formula; symmetry; system; theory; remark; result
trigonal Mn2SnF6; P-31m, No. 162; neutral vacancy on the manganese sublattice, supercell of 27 atoms; LDA; -; theoretical E_gap (HOMO-LUMO) 0.691 eV
trigonal In5AlSb6; P3m1, No. 156; neutral vacancy on the antimony sublattice (site 2 of 6), supercell of 36 atoms; HSE06; -; theoretical E_gap (HOMO-LUMO) 0.000 eV
Ge5Si2; Imm2; neutral Ge vacancy (site 6 of 6), 28-atom cell; PBEsol; -; theoretical E_gap (HOMO-LUMO) 0.000 eV
trigonal Zn3In2Se6; P3m1, No. 156; neutral copper interstitial, supercell of 33 atoms; PBEsol+D3; -; theoretical E_gap (HOMO-LUMO) 0.000 eV
monoclinic Al7As2Sb5; Cm, No. 8; neutral vacancy on the aluminum sublattice (site 2 of 7), supercell of 42 atoms; HSE06; doubtful: a hybrid seldom loses a moment, so this one has probably kept a false state from its start; "theoretical E_gap (HOMO-LUMO) 0.000 eV; total spin magnetic moment of the cell 0.000 μ_B; highest spin moment of any atom 0.311 μ_B"
wolframite-type nickel molybdate; P2/c, No. 13; nickel-site aluminum, 1 out of 4; PBEsol; not the ground state; theoretical E_gap (HOMO-LUMO) 0.000 eV
triclinic Sn3Ge5Si6; P1, No. 1; -; r2SCAN; -; theoretical E_gap (HOMO-LUMO) 0.053 eV
trigonal Ba3Mg2Cu2Sb4; P-3m1, No. 164; neutral vacancy on the barium sublattice (9-fold site), supercell of 44 atoms; HSE06; -; "theoretical E_gap (HOMO-LUMO) 0.000 eV; highest spin moment of any atom 0.010 μ_B"